| compound | space group | functional | remark | formation energy [eV atom⁻¹] |
|---|---|---|---|---|
| SiSbTe3 | R-3 | rVV10 | - | -0.10 |
| ScAlGe | Cmcm | HSE06 hybrid DFT | doubtful: it includes the strain energy of another functional's geometry | -0.65 |
| Pb3Sn2Se2Te3 | C2/m | HSE06 hybrid DFT | doubtful: it includes the strain energy of another functional's geometry | -0.44 |
| Ru5Ni3 | P3m1 | HSE06 hybrid DFT | doubtful: it includes the strain energy of another functional's geometry | 0.19 |